DFT results

Formula & System & Functional & Remark & Energy difference between the polarities (polarized up minus down) [J/m²] \\
\hline
(001)-oriented polar orthorhombic Hf$_{0.5}$Zr$_{0.5}$O$_2$ (space group Pca2_1) between short-circuited (110)-oriented tungsten electrodes & 8 cation planes thick, ordered alloy, bcc W strained to fit the film, single domain, polarization counted from cubic fluorite, with Sn in place of all the outermost cations at its top interface & PBEsol with a finer k-mesh on r²SCAN+rVV10 geometries & not checked against measurements; an interface reacted & -0.68 \\